First-principles data

Sn4GeTe4Se (R3m, #160); r2SCAN+rVV10; density 6.27 g/cm³; energy above competing phases 28 meV/atom; cohesive energy 3.29 eV/atom